At the DFT (LDA) level, NiAs-type manganese monoselenide (+2% (0001) biaxial strain) shows a lowest ω$_{opt}$(Γ) (< 0 if imaginary) of 98.44 cm-1.
At the DFT-PBEsol level, AlAsInP [P3m1, no. 156] (remark: doubtful) shows a static ε$_{r}$ of 12.5.
According to HSE06@PBE, YGaN2 [I41/amd] has a theoretical bandgap energy of 2.81 eV.
At the DFT-PBEsol level, Cs2CuInCl6 [Fm-3m] shows an E$_{f}$ of -1.43 eV per atom.